Crystal, Space group, System, Functional, Remark, Result
TaNbMo2C2, P3m1, -, TM, -, DOS near E_F (about ±0.4 eV) 0.382 states/eV per atom
AgFeF4, Cmcm, "Ru atom occupying a Fe lattice site, sublattice concentration 1/6", r²SCAN+rVV10, not the ground state, net spin magnetisation per cell 26 μB; largest single-site spin moment (m_max) 4.140 μB
La5IrGa2, Pbam, -, rev-vdW-DF2, -, DOS near E_F (about ±0.4 eV) 1.054 states/eV per atom
Cd2ZnSSe2, Pm, "neutral vacancy on the Cd sublattice (site 2 of 4), 48 atoms per supercell", GGA-PBEsol, "doubtful: the moment doesn't fit the electron count, so bands are partly filled on this k-mesh", net spin magnetisation per cell 0.677 μB; largest single-site spin moment (m_max) 0.095 μB
La4CoBiSb, Amm2, -, HSE, -, formation enthalpy -0.7 eV/atom
YPd2Si, P63/mmc, "neutral Pd interstitial, 32-atom cell", HSE, -, DOS near E_F (about ±0.4 eV) 0.394 states/eV per atom
MgBePbGeP4, I-4, -, PET-OMat-S (machine-learned potential), -, cell volume per atom 22 A^3/atom
Sn2PtS3Se3, P3m1, "Te atom occupying a Se lattice site (site 1 of 3), sublattice concentration 1/12", HISS, -, theoretical maximum gap around the Fermi energy 0.915 eV; theoretical occupied-unoccupied gap 0.915 eV
Rb4KI5, I4/mmm, -, vdW-DF-cx, -, theoretical bandgap energy 3.9 eV
In3BNP3, Cm, -, B3LYP, -, theoretical bandgap energy 1.1 eV
CsUAuSe3, Cmcm, "(110) surface plane, film 12.0 angstroms in thickness", r²SCAN, -, largest single-site spin moment (m_max) 2.150 μB
SrAg2In5, -, "(010) film, slab thickness of about 12 Å, indexed in the ordered cell, In atoms nearest the surface replaced with Ga", HSE, -, theoretical bandgap energy 0.0 eV
TiSe2, C2/m, "Ta atom occupying a Ti lattice site, sublattice concentration 1/12", optPBE-vdW, doubtful: it includes the strain energy of another functional's geometry, ΔE_sub 1.0 eV
InGaAlN3, P3m1, "neutral vacancy on the Al sublattice, 24 atoms per supercell", DFT-LDA, "doubtful: the moment doesn't fit the electron count, so bands are partly filled on this k-mesh", net spin magnetisation per cell 2.756 μB; largest single-site spin moment (m_max) 0.260 μB
CrI3, P-31m, "neutral H interstitial defect, supercell size: 24 atoms, chemical potential limit: Cr-rich", MS1, doubtful: it includes the strain energy of another functional's geometry, formation energy 1.7 eV
scheelite LuVO4, -, "Sn atom occupying a vanadium lattice site, sublattice concentration 1/4", GGA-PBEsol, -, net spin magnetisation per cell 1 μB; largest single-site spin moment (m_max) 0.117 μB
SrNiSi2, R3m, "neutral Sr vacancy, 32-atom cell", BEEF-vdW, -, DOS near E_F (about ±0.4 eV) 0.301 states/eV per atom
WCo3, Pmmn, "(100) surface plane, film 8.1 angstroms in thickness", r²SCAN, -, average distance from each atom to its closest neighbor 2.446 Å; film thickness t from the outermost nuclear positions 6.213 Å; minimum distance between any two atoms 2.417 Å
Zr10Ga6N, P-31m, "neutral vacancy on the Zr sublattice (site 3 of 3), 34-atom cell, μ_i = μ_i(pure element)", GGA-PBEsol, -, formation energy 3.8 eV
Ta2WTiC4, -, "(100) film, about 9 Å thick, with Zr for the outermost Ti", HSE, -, work function φ 3.3 eV
Ti2Mo2AlC3, P3m1, "N atom occupying a C lattice site (site 6 of 6), 16.7% N-doped", vdW-DF2, -, DOS near E_F (about ±0.4 eV) 0.482 states/eV per atom
InGa4P5, R3m, "(11-20) surface plane, film 3.9 angstroms in thickness", HSE, -, average distance from each atom to its closest neighbor 2.310 Å; film thickness t from the outermost nuclear positions 2.722 Å; minimum distance between any two atoms 2.284 Å
AgHg2InS4, Cm, -, GGA-PBEsol, without LO-TO splitting, maximum zone-center phonon frequency (no LO-TO splitting) 311 cm-1
Pb5S4Te, Immm, "neutral vacancy on the S sublattice (site 2 of 2), 30-atom cell, μ_i = μ_i(pure element)", r²SCAN, -, formation energy 2.5 eV
Hf3S3Se2Te, R3, "sheet, 1 ML", r²SCAN+D3(BJ), -, VBM depth below vacuum 5.7 eV
CaZn4Ge3, P4/mmm, "neutral O interstitial, 32-atom cell", r²SCAN+D3(BJ), doubtful, DOS near E_F (about ±0.4 eV) 0.182 states/eV per atom
La4RhIn, C2/c, "Cd atom occupying an In lattice site, sublattice concentration 1/4", GGA-PBEsol, -, DOS near E_F (about ±0.4 eV) 1.075 states/eV per atom
Y5SiSe4, I4/m, "neutral Se vacancy, 30-atom cell", r²SCAN, -, mean outward displacement of first-shell atoms from the defect site -0.025 Å; largest displacement of a host atom 0.056 Å
In2Ga2SSe3, Pm, "neutral Se antisite on the S site (next to 3 Ga), 32-atom cell, μ_i = μ_i(pure element)", PET-OMat-S+D3(BJ) (machine-learned potential), -, formation energy 0.2 eV
zircon GdVO4, -, "(100) surface plane, film 3.6 angstroms in thickness", HSE12s, -, largest single-site spin moment (m_max) 6.950 μB
Pb2Sn2SeTe3, C2/m, "(100) surface plane, film 7.3 angstroms in thickness", GGA-PBEsol, -, surface energy per unit area 0.6 J/m²
CaPd4Al6, P-6m2, "neutral Pd interstitial, 33-atom cell, from the pure elements", vdW-DF-cx, doubtful: it includes the strain energy of another functional's geometry, formation energy 0.4 eV